clean TiN(100) surface, reaction BuNH2 → C4H10N* + H* (by C-H scission, on the surface's metal atoms; BuNH2 = butylamine), surface cell area 1.16 nm² by r2SCAN+rVV10 => q$_{Bader}$ of the reacting Ti atom at the transition state 1.85 e, q$_{Bader}$ of the reacting C atom at the transition state -0.23 e, q$_{Bader}$ of the reacting H atom at the transition state -0.23 e
pristine anatase TiO$_2$(101), etch step SF6(g) → F (on 1 Ti) + SF5 (on 1 O) (SF6 breaking its S-F bond), 1.16 nm² supercell by r2SCAN+rVV10 => q$_{Bader}$(Ti, reacting atom) at the TS 2.38 e, q$_{Bader}$(O, reacting atom) at the TS -1.04 e, q$_{Bader}$(S, reacting atom) at the TS 3.91 e, q$_{Bader}$(F, reacting atom) at the TS -0.65 e
bare TiSi$_2$ (C54) (001), reaction C4H10O3P* → C4H9* + HO3P* at a full inhibitor layer of butylphosphonic acid (bound by BuPO3H2 → PC4H10O3* + H*; 3.8 per nm²), surface cell area 1.57 nm² by r2SCAN+rVV10 (remark: the slab has a lower form) => q$_{Bader}$ of the reacting Ti atom at the transition state 1.42 e, q$_{Bader}$ of the reacting C atom at the transition state -0.36 e, q$_{Bader}$ of the reacting P atom at the transition state 2.36 e
OH-terminated SiO$_2$(101) (α-cristobalite, single silanols, 4.9 OH nm⁻²), etch step (*O)3Ti(OH) + HF(g) + H2O(g) → (*O)3TiF + H2O(g) + H2O(g) (HF replacing OH, with H2O as the proton's relay; Ti in place of the reacting Si atom), cell area 1.63 nm² by r2SCAN+rVV10 (remark: the saddle covers only a later part of the step; charges from the smooth valence density) => QTAIM charge of the reacting Ti atom in the transition state 2.33 e, QTAIM charge of the reacting F atom in the transition state -0.68 e